Calculated properties

[HSE06] c-BN, pair made of a missing N atom and H at an interstitial site, charge +1, spin 1/2, about C3v symmetry, nucleus: H with 1 B at 1.22 Å, part of the defect and with the most spin: ¹H A-tensor principal component of least magnitude = 101 MHz, ¹H principal hyperfine coupling constant (intermediate in magnitude) = 101 MHz, strongest principal component of the ¹H hyperfine interaction = 187 MHz
[HSE06] HfO2 (Pca21), C on O's site next to interstitial H, charge 0, spin 1/2, on the O site with 3 Hf at a mean 2.10 Å, about C1 symmetry, nucleus: H with 1 C at 1.10 Å and 3 Hf at 2.41 to 2.55 Å, part of the defect, 1.1 Å from the atom with the most spin (remark: this charge is never the stable one; the electron may be partly the host's own): ¹H A-tensor principal component of least magnitude = 13.0 MHz, ¹H principal hyperfine coupling constant (intermediate in magnitude) = -18.4 MHz, strongest principal component of the ¹H hyperfine interaction = -50.4 MHz
[HSE06] wurtzite AlN, pair made of a Ca-for-Al substitution and H at an interstitial site, charge +1, spin 1/2, about C1 symmetry, nucleus: H with 1 N at 1.03 Å, part of the defect, 4.69 Å from the atom with the most spin: ¹H A-tensor principal component of least magnitude = -0.14 MHz, ¹H principal hyperfine coupling constant (intermediate in magnitude) = -0.35 MHz, strongest principal component of the ¹H hyperfine interaction = 2.51 MHz
[HSE06] zircon (ZrSiO4), pair made of an Y-for-Zr substitution and H at an interstitial site, charge -1, spin 1/2, about C1 symmetry, nucleus: H with 1 O at 0.98 Å and 1 Zr at 2.55 Å, part of the defect, 2.55 Å from the atom with the most spin (remark: this charge is never the stable one): ¹H A-tensor principal component of least magnitude = 0.99 MHz, ¹H principal hyperfine coupling constant (intermediate in magnitude) = 3.21 MHz, strongest principal component of the ¹H hyperfine interaction = 16.1 MHz